[r2SCAN+rVV10 with HSE06 band edges] cinnabar mercury telluride, Hg_i defect, growth conditions most conducive to defect formation (remark: further charges may be stable): formation energy with Fermi level at valence band top (charge +2) = -0.23 eV, formation energy with Fermi level at valence band top (charge +1) = 0.70 eV, formation energy with Fermi level at valence band top (charge 0) = 1.65 eV
[DFT-r2SCAN] ZrAuIn in F-43m, (311) surface, ending in In over Zr, from the bulk band edges: ionization potential = 4.41 eV
[DFT-r2SCAN] rhombohedral Ba2NF in R-3m, no. 166: nearest neighbours (Ba–N) = 2.75 Å, nearest neighbours (Ba–F) = 2.94 Å
[DFT-r2SCAN] Ga2GeSe in I-42d, (101) surface, ending in half a plane of Ga over Se, from the bulk band edges: ionization potential = 5.06 eV
[DFT-HSE06] baddeleyite-type hafnium oxide, Si_Hf-Ta_Hf: transition level above valence band (+2/+1) = 0.42 eV, transition level below conduction band (+2/+1) = 5.26 eV, transition level above valence band (+1/0) = 4.66 eV, transition level below conduction band (+1/0) = 1.02 eV, transition level above valence band (0/-1) = 4.77 eV, transition level below conduction band (0/-1) = 0.91 eV
[DFT-r2SCAN] alpha-quartz SiO2 in P3221, N on O's site next to interstitial Cu (remark: the host may rearrange around N_O–Cu_i(-2); the host may rearrange around Cu_i(-1)): binding energy (positive if they attract) (N_O(-1) + Cu_i(-1) → N_O–Cu_i(-2)) = 0.45 eV
[CCSD(T) embedded in RPA+] wurtzite beryllium oxide, diffusion of oxygen-site nitrogen via oxygen vacancies, charge state +1 (remark: this method missed its lab check): migration barrier (within the (0 0 1) plane) = 2.53 eV
[DFT-HSE06] cubic NaBa4Sb3O12 in Im-3m, no. 229, Sb_Na defect: transition level above valence band (+4/+2) = 1.66 eV, transition level below conduction band (+4/+2) = 1.93 eV
[DFT-r2SCAN] hexagonal boron nitride, interstitial iron (Fe_i) diffusion, charge state 0, unpaired electrons: 2: migration barrier (within the (0 0 1) plane) = 0.78 eV
[DFT-HSE06] MgO in Fm-3m, Ti on Mg's site next to a vacancy of O (remark: shallow levels aren't counted): lowest stable charge = -1 e
[DFT-r2SCAN] AuAlIn in Fm-3m, random alloy: mixing energy = 54.6 meV/atom, interaction parameter = 0.328 eV per shared site, density = 9.05 g/cm³, volume above Vegard's law = -0.1 %
[DFT-r2SCAN] orthorhombic calcium thiogallate in Fddd, no. 70, (011) slab, S termination above 3 S: mean surface energy = 0.46 J/m², filled surface states above valence top = 0.92 eV, mean tensile surface stress averaged over directions = 0.9 N/m